Calculated properties

Compound & System & Theory & Remark & Result \\
\hline
clean monoclinic ZrO$_2$($\bar{1}$11) surface & surface O atom (bonded to 2 Zr, and to P of the adsorbate; 0.2 Å above the adsorbate-free surface's top heavy atom) beside reacted PCl3 (split into Cl2P (on O and Zr) and Cl (on Zr)), θ = 0.75 nm⁻² & PBEsol ΔSCF on r2SCAN+rVV10 geometries & its lab check passed, but had no case like this; other products may be lower & O 1s BE (vs. E$_{vac}$ of the adsorbate-free surface, one-point calibration to experiment) 537.30 eV; O 1s core-level shift with respect to the substrate line 1.96 eV \\
bare (10$\bar{1}$0) facet of hexagonal wurtzite ZnO & surface O atom (bonded to 3 Zn, and to Zn of the adsorbate; level with the adsorbate-free surface's top heavy atom) beside the adsorbed product of the step ZnEt2 → ZnEt* + Et*, θ = 0.75 nm⁻² & r2SCAN ΔSCF on r2SCAN+rVV10 geometries & its lab check passed, but had no case like this; the product may have lower forms & O 1s BE (vs. E$_{vac}$ of the adsorbate-free surface, one-point calibration to experiment) 535.42 eV; O 1s core-level shift with respect to the substrate line -0.04 eV; initial-state part of BE(O 1s) − BE(substrate O 1s) -0.10 eV; relaxation contribution to the O 1s chemical shift with respect to the substrate peak 0.06 eV \\
α-cristobalite SiO2(101) with 4.9 single silanols per nm² & surface O atom (bonded to H and Si, and to Y of the adsorbate; donating an H bond to O; 0.1 Å above the adsorbate-free surface's top heavy atom) beside intact adsorbed Y(EtCp)3, coverage 0.61 per nm² & HSE06 ΔSCF on r2SCAN+rVV10 geometries & its lab check passed, but had no case like this & O 1s BE (vs. E$_{vac}$ of the adsorbate-free surface, one-point calibration to experiment) 538.59 eV; O 1s core-level shift with respect to the substrate line 0.64 eV \\
hydroxylated α-Al$_2$O$_3$(0001) slab carrying 15.3 bridging OH groups per square nanometer of surface & surface O atom (bonded to H and 2 Al, and to In of the adsorbate; donating 2 H bonds to O; 0.2 Å above the adsorbate-free surface's top heavy atom) beside intact adsorbed In(acac)3, θ = 0.73 nm⁻² & r2SCAN ΔSCF on r2SCAN+rVV10 geometries & its lab check passed, but had no case like this & O 1s BE (vs. E$_{vac}$ of the adsorbate-free surface, one-point calibration to experiment) 536.11 eV; O 1s core-level shift with respect to the substrate line 1.87 eV; initial-state part of BE(O 1s) − BE(substrate O 1s) 1.77 eV; relaxation contribution to the O 1s chemical shift with respect to the substrate peak 0.10 eV \\